Computed values

compound	space group	case	method	result
Bi2In5Te	I4/mcm, tetragonal	no spin	r2SCAN+rVV10	enthalpy of formation -0.05 eV/atom
Au2ZnAl2	Pmmn	(013) surface	r²SCAN	surface energy σ 1.11 J m-2